Computed values

Within rev-vdW-DF2, a bilayer of SnSSe (Se-Sn-S from the bottom) on ZrSe2 in AbC BaC stacking (sites lettered from the bottom, anions in capitals, strained to a common lattice) (remark: not checked against measurements; sensitive to the choice of valence shells) is found to have an energy relative to AbC AcB stacking of 19.57 meV per unit cell and an interlayer spacing between the facing atomic planes of 3.108 Å.
Within LDA, the AbC CbA-stacked antiparallel heterobilayer of MgCl₂ (top) and SnS₂ (bottom) (site letters run upward, cations lowercase and anions uppercase, layers constrained to equal in-plane lattice constants) (remark: not checked against measurements) is found to have an energy relative to AbC AcB stacking of 44.03 meV per unit cell, an interlayer spacing between the facing atomic planes of 3.611 Å and an electrostatic potential step (vacuum above minus below) of 47.4 mV.